Simulation summary

## gaseous Mo(CO)3(PH3)⁻, doublet, anion of: tricarbonyl(phosphine)molybdenum
ωB97X-D3(BJ) results
maximum C–Mo–P valence angle: 176 deg

## gaseous Mo(CO)4(PH3)⁺, doublet, cation of: tetracarbonyl(phosphine)molybdenum
ωB97X-D3(BJ) results
maximum C–Mo–P valence angle: 178 deg